First-principles data

- monoclinic Ta2Se3(10-1) deposited on cubic CdSe(110): r2SCAN+rVV10 (remark: this method failed a lab check: work of separation) interfacial work of separation 0.28 J/m2
- RuSb/β-Ga2O3(100): r2SCAN with HSE06 band edges (remark: this method failed its lab check) φ_Bn 1.02 eV, φ_Bp 3.16 eV
- C2/c LuNbO4(110) on P21/c Ag2SiS3(001): r2SCAN+rVV10 with HSE06 band edges valence band offset ΔE_v (positive if lower in Ag2SiS3) -1.50 eV, conduction band offset ΔE_c (positive if lower in Ag2SiS3) 1.20 eV
- YSe/O-terminated diamond(111): r2SCAN meta-GGA specific interface energy γ_i -5.76 J/m2
- In0.125Al0.4375Ga0.4375N/In0.25Al0.75N on GaN(10−10): HSE06+SOC calculated band gap E_g of In0.125Al0.4375Ga0.4375N 3.517 eV
- bilayer 3R-MoS2: r2SCAN+rVV10 k_n 68.2 GPa/nm, shear stiffness K_s 24.2 GPa/nm, interlayer gap d_gap (nucleus to nucleus) 3.106 Å
- La5Si3/Si(111), with interfacial Ti: r2SCAN with HSE06 band edges (remark: this method failed its lab check) φ_Bn 0.30 eV, φ_Bp 0.82 eV
- GaN–Ga0.8125In0.1875N heterointerface grown on GaN(10−10): HSE06+SOC conduction band offset ΔE_c (positive if lower in GaN) -0.484 eV, calculated band gap E_g of GaN 3.222 eV, calculated band gap E_g of Ga0.8125In0.1875N 2.484 eV
- hexagonal V2AlC(0001) deposited on α-Bi2Ti4O11(201): r2SCAN+rVV10 (remark: this method failed a lab check: work of separation) interfacial work of separation 2.78 J/m2
- Ga0.625Al0.375P–AlP0.875As0.125 heterointerface grown on GaAs0.375P0.625(001): HSE06+SOC conduction band offset ΔE_c (positive if lower in Ga0.625Al0.375P) -0.296 eV, valence band offset ΔE_v (positive if lower in AlP0.875As0.125) 0.330 eV, calculated band gap E_g of Ga0.625Al0.375P 2.089 eV, calculated band gap E_g of AlP0.875As0.125 2.123 eV
- amorphous Hf0.7Si0.3O2 on InGaAs2: dielectric-dependent PBE0 (remark: a learned potential made the glass; this method failed its lab check) calculated E_g (insulator) 6.901 eV
- rhombohedral AgInO2(01-12) deposited on rock-salt MgO(100): r2SCAN+rVV10 interfacial work of separation 0.92 J/m2, minimum atom–atom distance between film and substrate 2.15 Å, interfacial dipole shift 0.83 eV